Within SOGGA, trigonal lithium hexafluorozirconate (remark: doubtful: it includes the strain energy of another functional's geometry) is found to have an enthalpy of formation of -3.39 eV/atom.

Within HSE06, MgCuAs (space group #156) (remark: doubtful: it includes the strain energy of another functional's geometry) is found to have an enthalpy of formation of -0.42 eV/atom.